Calculated properties

With r2SCAN+D3(BJ)-ATM, we obtain for a neutral N_{C} center (site 2 of 2) in Hf5C4N [C2/m] (cell size N_atoms = 30) a mean density of states in a window of roughly ±0.4 eV centred on EF of 0.165 states/eV per atom. Calculations on a S_{O} center (site 2 of 2) in chromium dioxide [Pnma] (12.5% S substitution) with PBEsol yield a mean density of states in a window of roughly ±0.4 eV centred on EF of 0.419 states/eV per atom, a spin polarization P close to the Fermi level of 90.68 % and a maximum atom-resolved spin moment of 2.164 μ_B. With MS2, we obtain for a C_{N} center (site 7 of 8) in ZrTa4Nb3N8 [P3m1] (12.5% C substitution) a mean density of states in a window of roughly ±0.4 eV centred on EF of 0.292 states/eV per atom. With r2SCAN+SOC, we obtain for Fe substituting for V in Mg2VO4 [Fd-3m] (1 in 4) a mean density of states in a window of roughly ±0.4 eV centred on EF of 0.255 states/eV per atom, a total magnetization of the cell of 6.998 μ_B, a maximum atom-resolved spin moment of 4.043 μ_B and a highest atom-resolved orbital moment mL in absolute value of 0.016 μ_B. Calculations on a P_{S} center (site 5 of 6) in SnNbVS6 [P3m1] (16.7% P substitution) with LDA yield a mean density of states in a window of roughly ±0.4 eV centred on EF of 0.428 states/eV per atom, a spin polarization P close to the Fermi level of 40.19 %, a total magnetization of the cell of 1.025 μ_B and a maximum atom-resolved spin moment of 1.008 μ_B. Calculations on a neutral Al vacancy in Zn7Al [C2/m] (32-atom cell) with r2SCAN yield a mean density of states in a window of roughly ±0.4 eV centred on EF of 0.299 states/eV per atom. Calculations on an In_{Ge} center (9-fold site) in NiCo2Ge2 [Pmma] (substitution level 1/12) with HSE06 yield a mean density of states in a window of roughly ±0.4 eV centred on EF of 0.327 states/eV per atom. With r2SCAN, we obtain for a neutral V_{Zr} center in ZrRh2Cu [P4/mmm] (cell size N_atoms = 32) a mean density of states in a window of roughly ±0.4 eV centred on EF of 0.931 states/eV per atom. Calculations on an In_{Ag} center in Mg13Ag2 [P-1] (substitution level 1/6) with r2SCAN yield a mean density of states in a window of roughly ±0.4 eV centred on EF of 0.332 states/eV per atom. With LDA, we obtain for a neutral V_{Ti} center (site 1 of 2) in Ti4SnBiN2 [P-6m2] (cell size N_atoms = 32) a mean density of states in a window of roughly ±0.4 eV centred on EF of 0.629 states/eV per atom. When UAs (NaCl type, Fm-3m) is measured, the ordered moment is 1.92 μB (for U, type I phase, just above the 63 K moment-jump transition, neutron diffraction). With r2SCAN, we obtain for CsCl-type uranium arsenide a mean density of states in a window of roughly ±0.4 eV centred on EF of 1.073 states/eV per atom, a spin polarization P close to the Fermi level of 88.91 % and a maximum atom-resolved spin moment of 2.768 μ_B. With HSE06, we obtain for a neutral Sn_{i} center in GeSi6C6Sn [Cm] (cell size N_atoms = 28) a mean density of states in a window of roughly ±0.4 eV centred on EF of 0.125 states/eV per atom. With SOGGA, we obtain for a neutral B_{i} center in Sc3Pd12Al [P4/mmm] (cell size N_atoms = 32) a mean density of states in a window of roughly ±0.4 eV centred on EF of 0.502 states/eV per atom. Calculations on PdNiGa [P4/nmm] with r2SCAN yield a mean density of states in a window of roughly ±0.4 eV centred on EF of 0.594 states/eV per atom. Calculations on epsilon-tricobalt nitride with PBEsol yield a mean density of states in a window of roughly ±0.4 eV centred on EF of 1.258 states/eV per atom, a spin polarization P close to the Fermi level of -42.28 % and a maximum atom-resolved spin moment of 0.828 μ_B. Calculations on Ga2NAs [Pm] with SCAN+rVV10 yield a mean density of states in a window of roughly ±0.4 eV centred on EF of 0.085 states/eV per atom.